compound, space group, system, method, remark, result
baddeleyite-type HfO2, -, "substitutional Cu on the Hf site (Cu_{Hf}), charge 0, spin 1/2, about C1 symmetry, nucleus: Hf with 7 O at 2.04 to 2.24 Å, 2.09 Å from the atom with the most spin", PBEsol on HSE06 geometries, "hardly checked against measurements for such a metal; a lower, rearranged state exists; the isotropic part lacks core polarization", isotropic hyperfine coupling constant of ¹⁷⁷Hf -15.6 MHz; axial hyperfine constant b of hafnium-177 with A∥ = a + 2b -0.46 MHz
solid In(C14H26N3)(Me)2 (C14H26N3 has SMILES CC(C)(C)NCc1ccc(CNC(C)(C)C)[n-]1), -, "molecular crystal, space group P-1, 2 formula units per primitive cell, hypothetical packing copied from the Al analogue", r²SCAN+rVV10//rev-vdW-DF2, "the same calculation in rev-vdW-DF2 missed its lab check on differences between like compounds; the real compound may be bridged, and far less volatile", "electronic sublimation energy (no vibrational corrections) 149.4 kJ/mol; latent heat of sublimation at 298 K, estimated by subtracting 2RT from the static energy 144.5 kJ/mol"
low-density non-crystalline InGaZnO4 (mass density 4.75 g/cm³), -, "Zn atom (neighbours O at 1.93, 1.95, 2.01 and 2.03 Å; nearest metal Zn at 2.81 Å; 2.49 Å from the defect) at an O vacancy (charge +1; the missing O was bonded to 2 In and 1 Ga; nearest metals In at 1.6 Å, Ga at 1.9 Å, Zn at 2.5 Å, In at 2.8 Å and Ga at 3.0 Å)", HSE06 on r²SCAN geometries, a learned potential made the glass; this form is never the stable one in HSE06, s-projected atomic spin population (PAW sphere) -0.003 electrons; p spin population ρp inside the atom's PAW sphere -0.002 electrons; d-orbital spin population in the atom's PAW sphere 0.009 electrons
reaction Mo((CH3)3CN)2(N(CH3)2)2* → Mo((CH3)3CN)2(N(CH3)2)* + N(CH3)2* on Mo(110) precovered with 1.1 (CH3)3CN per nm², -, slab area 1.75 × 10⁻¹⁴ cm² per cell, r²SCAN+rVV10//rev-vdW-DF2, "the same calculation in rev-vdW-DF2 missed its lab check on clean surfaces' barriers; an adsorbed state may be short-lived; the barrier may be far too high, as the top wasn't joined to the reactant; no saddle, as the path falls straight to the products", E_max(proposed path) − E(adsorbed reactant) 0.44 eV
gaseous NMe2, -, name: dimethylaminyl radical, ωB97X-D3(BJ), -, C-H bond length (min.) 1.091 Å; longest bonded C–H distance 1.101 Å; R_C–N 1.437 Å
amorphous Al2O3 with 7.2 OH groups/nm², -, "N atom (bonded to 2 C and Si, and to Al of the surface) of intact adsorbed trimethyl(pyrrolidino)silane, coverage 0.90 × 10¹⁴ cm⁻²", HSE06 ΔSCF on r²SCAN+rVV10 geometries, "not checked against measurements; one small patch, and a learned potential made the glass; the surface is metastable, as it has a lower form; a bond of the surface opens", core-level N 1s binding-energy shift (relative to N bonded to 2 C and Si in gaseous SiMe3(NC4H8)) 1.47 eV
Ni at the symmetric [1-100] tilt grain boundary with (11-22) boundary plane in hcp Ru, -, "X_Ru substitutional at the GB, distance to GB plane 1.2 Å, one X atom per 0.95 nm²", DFT (r2SCAN), this method missed its lab check, "dopant or impurity segregation energy, bulk Ru substitutional site as zero (negative if trapped) -0.17 eV"
α-cristobalite SiO2(101) with 4.9 single silanols per nm², -, "reaction O-TaCl4* + AlMe3 → O-TaMeCl3* + AlMe2Cl (ligand swap with a co-reactant; following O-H* + TaCl5 → O-TaCl4* + HCl; the grafted Ta is bonded to one O and one OH of the surface), 1.63 nm² cell", ωB97M-V//r²SCAN+rVV10, not checked against measurements, "adsorption energy before reaction, E(adsorbed) − E(separated) -1.01 eV; net reaction energy including product desorption, from separated reactants to separated products -0.18 eV; energy of the separated products relative to the separated reactants, at the best site found -0.43 eV; ΔE_rxn from the separated reactants to the adsorbed products, prior to desorption -1.60 eV; energy required to desorb the gaseous product 1.42 eV"
GaAs (F-43m) at a substitutional Sn doping level of 6.9×10²⁰ cm⁻³ (Ga-site dopant fraction x = 3.12%), -, "periodic dopants in charge state q = 0, undoped lattice parameters from r2SCAN, w/o SOC", LAK on r²SCAN geometries, not checked against measurements; the sampled k-points may miss some valleys, Fermi level relative to the conduction band minimum of the undoped host at the same electron concentration with a jellium background 0.592 eV
MoP, P-6m2, -, TASK, not checked against measurements, spin-summed Fermi surface area 26.8 Å⁻²; average Fermi velocity 7.42 ×10⁵ m/s; Fermi-level DOS per atom 0.350 states/(eV atom)
H_O in a stack of (001)-oriented m-HfO2 between (001)-oriented Ti3AlC electrodes, -, "1.6 Å from the outermost atomic plane of the electrode at interface 1, coordinated by 2 Hf and 1 Ti, 7.5×10¹³ cm⁻²", DFT-PBEsol, one site in one model; the oxide holds a little charge at the Fermi level; only its sign was checked against measurements, electron injection barrier shift (positive = EWF increase) 0.09 eV
Mo(NH3)(CO) adsorbed on Mo/N-terminated β-Mo2N(001), -, -, rev-vdW-DF2, -, shortest Mo–N bond length between adsorbate and surface 2.03 Å; shortest Mo(adsorbate)–Mo(surface) bond length 2.31 Å; shortest C–Mo bond length between adsorbate and surface 1.97 Å; Mo–C bond length in the adsorbate 2.17 Å; Mo–O bond length in the adsorbate 2.37 Å; C–O bond length in the adsorbate 1.23 Å